First-principles data

Compound & Method & Valence offset (film less substrate) [eV] & Conduction offset (film less substrate) [eV] \\
\hline
rhombohedral Sb₂Te₃(0001)/monoclinic HfS₃(001) & r2SCAN+rVV10 with HSE06 band edges & 1.63 & -0.0926 \\